DFT results

1. SiH<sub>2</sub>OC(CH<sub>3</sub>)(CHC(CH<sub>3</sub>)(O)) on Ru(10-15): rev-vdW-DF2 (remark: this method missed its lab check; some starts fell apart, so it may be short-lived) ΔE<sub>form</sub> (ref. CH<sub>4</sub>(g), H<sub>2</sub>O(g), SiH<sub>4</sub>(g), H<sub>2</sub>(g)) 0.72 eV